crystal, space group, case, method, remark, surface energy [J/m²]
hexagonal RhTiAs, P-62m, "(10-10) surface, 5.6-Å-thick slab", DFT (PBEsol), -, 2.13
rhombohedral Co₃Fe₃Mn, R3m, "(11-20) surface, 4.9-Å-thick slab", MEAM (force field), -, 2.09
orthorhombic CoNb, Pnma, "(001) surface, 10.0-Å-thick slab", r2SCAN meta-GGA, -, 2.50
tetragonal Nb₇Ti, I4/mmm, "(100) surface, 4.6-Å-thick slab", HSEsol, doubtful: it includes the strain energy of another functional's geometry, 2.36